oxidative addition Rh(CH2CHCH2)(CO)2(g) + H2S(g) → RhH(CH2CHCH2)(SH)(CO)2(g) / ωB97X-D3(BJ) (remark: a species has a lower, rearranged form; the path may end in a higher isomer of the product) / S-H distance (broken bond, in the product): 4.02 Å / S-H Mayer bond order (broken bond, in the product): 0.07 / Rh-S distance (new bond in the product): 2.45 Å / Rh-S Mayer bond order (new bond in the product): 0.87 / Rh-H distance (new bond in the product): 1.57 Å / Rh-H Mayer bond order (new bond in the product): 0.80